| crystal | symmetry | system | theory | C44 [GPa] | VRH Poisson's ratio | longitudinal wave velocity of the polycrystalline aggregate [km s⁻¹] | shear sound speed (polycrystalline) [km s⁻¹] | Debye temperature (elastic) [K] |
|---|---|---|---|---|---|---|---|---|
| In2GaBP4 | I-42m, no. 121 | on the lattice of In2GaBAs4 | PET-OMAD-S (machine-learned potential) | 46.12 | 0.188 | 4.898 | 3.035 | 352.3 |
| Zn2SnSiO6 | R3 | - | rigid-ion Morse (force field) | 88.99 | 0.308 | 7.414 | 3.905 | 606.2 |
| MgZr2Mo | P4/mmm, no. 123 | - | PET-MAD-S 1.6 (machine-learned potential) | 34.67 | 0.317 | 4.280 | 2.213 | 267.0 |
| Sb2InSn | P4/mmm, no. 123 | - | GGA-PBEsol | 10.54 | 0.322 | 3.568 | 1.827 | 201.1 |